Calculated properties

HSE06 ΔSCF on r2SCAN+rVV10 geometries run on clean monoclinic HfO2(001) slab, surface Hf atom (bonded to 6 O; 0.7 Å below the adsorbate-free surface's top heavy atom) beside intact adsorbed Mo(CO)6, areal coverage of 0.95 per square nanometer (remark: its lab check passed, but had no case like this; the surface is metastable, as it has a lower form; its calibration, in a metal, may not carry over; a bond of the surface opens; less sure for a transition metal in a compound) finished: Hf 4f7/2 BE (vs. E_vac of the adsorbate-free surface, one-point calibration to experiment) = 21.65 eV